Calculated properties

Task: estimate the PBE0-D3(BJ) result for the gas-phase reaction HfCl4(OMe2) → HfCl4 + Me2O.
Answer: Hf-O bond length to the leaving ligand in the reactant 2.354 Å, summed Wiberg-Mayer bond order to the departing ligand 0.28, relaxed bond stiffness (inverse compliance) of the bond being cleaved 64 N/m, Bader charge of the leaving ligand in the reactant 0.04 e and electronic bond dissociation energy without fragment relaxation 113 kJ/mol